Q: What does HSE06 give for a (100)-oriented surface of Ba2Au2Sn in Immm (4.8 Å slab)?
A: The electron affinity is 2.29 eV.

Task: estimate the LDA result for CaLaAgSe3 in P2_1/m.
Answer: calculated band gap Eg 0.73 eV

Q: What does GGA-PBEsol give for Hf substituting for Ta (site 1 of 3) in ordered Ta0.75Nb1.25C in P3m1 (1 out of 12)?
A: The substitutional energy is 0.02 eV.

Task: estimate the LAK result for a neutral Mn monovacancy in CaMg2MnSe4 in Fmmm (32-atom supercell, elemental reference states) (remark: doubtful: it includes the strain energy of another functional's geometry).
Answer: formation energy E_f 2.90 eV

Task: estimate the PBEsol+DMFT result for a two-dimensional crystal of RhMn3Te8 in R-3m (1-layer).
Answer: calculated band gap Eg 0.00 eV

Task: estimate the PBEsol+DMFT result for Hf2Ti3VN6 in Pm.
Answer: largest paramagnetic-state d-shell local moment at long times 2.096 μB and largest instantaneous d-electron local moment 2.512 μB

Q: What does HSE06 give for Re substituting for vanadium in A15 V3Sn (1 out of 24)?
A: The substitutional energy is -0.43 eV.

Task: estimate the GGA-PBEsol result for Se substituting for P (site 3 of 3) in In2NP in Cm (1 out of 9).
Answer: substitutional energy -0.50 eV

Q: What does vdW-DF3-opt2 give for the (100) surface of RbLiBr2 in Immm (10.7 Å film)?
A: The ionization potential is 6.04 eV.

Q: What does WC give for B2 Mo0.5W0.5 in Pm-3m?
A: The DOS near EF (about ±0.4 eV) is 0.553 states/eV per atom.

Q: What does r2SCAN+rVV10 give for Pb substituting for Ge in CoAlGe in P4/nmm (1 out of 8)?
A: The DOS near EF (about ±0.4 eV) is 0.361 states/eV per atom, the spin polarisation near the Fermi level is 15.50 %, the net spin magnetic moment per cell is 4.665 μB and the maximum local spin moment is 0.701 μB.

Q: What does HSE06 give for Ca3Pt7Zn2 in C2/m?
A: The DOS near EF (about ±0.4 eV) is 0.384 states/eV per atom.